Calculated properties

La4SiBi2 (I-42d) was studied in r2SCAN+rVV10, where its resistivity times mean free path along worst axis equals 61.4 ×10⁻¹⁶ Ω m² and its spin polarisation of current equals 17 %. Within DFT-r2SCAN, Y2Ni3RuSi4 (P-4m2) is found to have an elastic constant (C11) of 278 GPa, an elastic constant (C12) of 86.9 GPa, an elastic constant (C13) of 110 GPa, an elastic constant (C33) of 245 GPa, an elastic constant (C44) of 99.8 GPa and an elastic constant (C66) of 88.2 GPa.